Computed values

Ni3Se4O10Cl2 in C2/m, Fe substituting for Ni (site 1 of 2), 16.7% Fe by hybrid DFT (HSE06) (remark: not the ground state) → a-axis length 7.351 Å, lattice parameter b 13.92 Å, lattice parameter c 5.850 Å, average distance from the impurity site to the 4 nearest atoms 2.147 Å, ΔV$_{atom}$/V$_{atom}$ 1.172 %
SnCu$_4$Sb in F-43m, no. 216, substitutional magnesium on the tin site (MgSn), on 1 of 4 sublattice sites by DFT (r2SCAN) → a-axis length 7.175 Å, average distance from the impurity site to the 16 nearest atoms 2.948 Å, ΔV$_{atom}$/V$_{atom}$ -1.562 %
Sc12GaAl3 in P4/mmm, Mn substituting for Sc (site 3 of 5), 1 in 24 by DFT (PBEsol) → a-axis length 4.350 Å, lattice parameter c 17.23 Å, average distance from the impurity site to the 12 nearest atoms 2.976 Å, ΔV$_{atom}$/V$_{atom}$ -1.763 %
Al$_2$AuZr$_2$ in P4/mbm, no. 127, substitutional silver on the gold site (AgAu), on 1 of 8 sublattice sites by DFT (r2SCAN) → a-axis length 6.600 Å, lattice parameter c 4.320 Å, average distance from the impurity site to the 4 nearest atoms 2.564 Å, ΔV$_{atom}$/V$_{atom}$ 0.176 %